At the r²SCAN+rVV10 level, a substrate-free ZrO₂ film 3 cation layers thick, cut parallel to the (101) plane of the non-polar Pbcn crystal (indexed on a 5.0 × 5.6 × 5.2 Å cell, bare) (remark: not checked against measurements; the Pbcn crystal isn't quite a minimum; the film left that phase as it relaxed, and what it became depends on the search) shows an excess stress per face along the cell's 5.62 Å edge (positive if tensile) of 0.51 N/m, an excess stress per face perpendicular to the cell's 5.62 Å edge (positive if tensile) of 4.92 N/m and a magnitude of the shear excess stress per face along the cell's 5.62 Å edge of 0.08 N/m.